DFT results

amorphous InGaZnO4 of low density (5.24 g/cm³), metal atom (of those within 4 Å) whose 1s level changes most at interstitial H (charge +1)
functional: LAK ΔSCF on r²SCAN geometries
remark: not checked against measurements; a learned potential made the glass; some sites include a lasting rearrangement of the glass
scatter (1σ) of the core-level In 3d binding-energy shift (over 6 sites where that is In): 0.27 eV
scatter (1σ) of the core-level Zn 2p binding-energy shift (over 14 sites where that is Zn): 0.28 eV

Cu2O(100) with 5.6 bridging OH per nm² (a model of copper's native oxide), reaction HfCl4 → HfCl3* + Cl* at a full inhibitor layer of (dimethylamino)trimethylsilane (bound by SiMe3(NMe2) + H* → SiC3H9* + C2H7N; 2.8 per nm²), 1.43 nm² cell, gas at 10 Pa
functional: transition-state theory on optB88-vdW//r²SCAN+rVV10
remark: not checked against measurements; a product has no bond to the surface, and might desorb; a surface atom is drawn up, over an unknown barrier; with estimated vibrations
log10 of the net rate per site in s⁻¹, ignoring competing reactions (150 °C): -12.3
log10 of the net rate per site in s⁻¹, ignoring competing reactions (250 °C): -10.3
log10 of the net rate per site in s⁻¹, ignoring competing reactions (350 °C): -8.9

Ti(C$_{6}$H$_{6}$)$_{2}$ on Si-terminated C54 TiSi$_{2}$(111) with 17.6 preadsorbed Si atoms per nm², cell cross-section 1.82 nm^2
functional: RPBE//rev-vdW-DF2
remark: the same calculation in rev-vdW-DF2 missed its lab check on clean surfaces; the layer is metastable
adsorption energy (negative if bound): 0.13 eV
change in adsorption energy from the clean surface (positive if weaker): -0.11 eV

gas-phase dissociation SiMe3(OiPr)⁺ → SiMe2(OiPr) + CH3⁺
functional: ωB97M-V//ωB97X-D3(BJ)
remark: not checked against measurements
dissociation energy at 0 K: 4.72 eV

aqueous cleavage of the Si-H bond of Si-H on the dimer of a nine-atom cage cut from Si(100) and capped with H (a cluster model of silicon) by OH⁻, 3 additional explicit water molecules, 1 M etchant, associative mechanism
functional: ωB97M-V/C-PCM//B3LYP-D4
remark: this method missed its lab check
Gibbs energy of the reactant complex relative to the separated reactants (25 °C): 37.0 kJ/mol
Gibbs energy of the first transition state relative to the separated reactants (Si-O forms, 25 °C): 45.4 kJ/mol
Gibbs energy of the first intermediate relative to the separated reactants (adduct, 25 °C): 22.5 kJ/mol
Gibbs energy of the second transition state relative to the separated reactants (Si-H breaks, 25 °C): 67.7 kJ/mol
Gibbs energy of the second intermediate relative to the separated reactants (with the bond broken and a new group on the center, 25 °C): 59.4 kJ/mol
Gibbs energy of the product complex relative to the separated reactants (25 °C): -61.8 kJ/mol

reactant complex of the gas-phase insertion WH2Cp2 + SiH2 → WH(SiH3)Cp2, spin multiplicity 1
functional: PBE0-D3(BJ)//ωB97X-D3(BJ)
remark: not checked against measurements
enthalpy at 298 K relative to the separated reactants: -117.1 kJ/mol

CH$_{2}$C(a) → CHC(a) + H(a) on NiSi(111)-Ni/Si
functional: optB88-vdW//rev-vdW-DF2
remark: not checked against measurements
reaction energy (each species adsorbed separately): 0.51 eV

dried a-SiO$_{2}$ with strained, exposed Si sites and 1.4 free OH/nm², reaction HfCl4 → HfCl3* + Cl* at a full inhibitor layer of aniline (bound by aniline → C6H6N* + H*; 1.4 per nm²), simulation cell cross-section 1.45 nm²
functional: HSE06-D3(BJ)//r²SCAN+rVV10
remark: not checked against measurements; an unconfirmed saddle; one patch of a glass that a learned potential made; the slab has a lower form
transition-state energy (relative to the separated reactants): 0.02 eV
activation barrier (from the adsorbed state): 1.34 eV
shift of the transition-state energy by the inhibitor (inhibited less uninhibited surface, each at its best site): 1.11 eV

amorphous In-Ga-Zn-O (In:Ga:Zn = 1:2:1), Zn atom (bonded to 4 O; 3.98 Å from the defect) at an O vacancy (charge +2; the missing O was bonded to 2 Ga and 1 Zn; nearest metals Zn at 2.2 Å, Ga at 2.3 Å, Ga at 2.6 Å, Zn at 3.3 Å and Zn at 3.5 Å)
functional: r²SCAN
remark: such values missed their lab check; a learned potential made the glass
quadrupole coupling C_Q of ⁶⁷Zn: -19.6 MHz
field-gradient asymmetry η: 0.84

the reaction Mo(Cp)* → Mo(cyclo[CCHCHCHCH])* + H* on Si-terminated Mo3Si(110)
functional: harmonic transition-state theory on optB88-vdW//rev-vdW-DF2
remark: the same calculation in rev-vdW-DF2 missed its lab check on barriers
log10 of the forward rate constant in s⁻¹ (200 °C): -4.5
log10 of the forward rate constant in s⁻¹ (300 °C): -1.6
log10 of the forward rate constant in s⁻¹ (400 °C): 0.4
log10 of the backward rate constant in s⁻¹ (300 °C, per site at unit coverages): 4.2

wurtzite Al$_{0.67}$Sc$_{0.33}$N alloyed with Gd at 4.17% of the cation sites, no applied stress, one SQS realization with cell contents Al$_{30}$Sc$_{16}$Gd$_{2}$N$_{48}$, uniformly poled (one domain)
functional: PBEsol
remark: not checked against measurements
elastic constant C11: 281 GPa
elastic constant C12: 148 GPa
elastic constant C13: 130 GPa
elastic constant C33: 175 GPa
elastic constant C44: 94 GPa

SiH$_{2}$I$_{2}$ adsorbed on the Co/Si-terminated CoSi(100) surface
functional: RPBE//rev-vdW-DF2
remark: the same calculation in rev-vdW-DF2 missed its lab check on binding energies; an adsorbate has partly split; some starts fell apart, so it may be short-lived
harmonic free energy of adsorption at 10 Pa (200 °C): 0.07 eV
harmonic free energy of adsorption at 10 Pa (300 °C): 0.34 eV
harmonic free energy of adsorption at 10 Pa (400 °C): 0.60 eV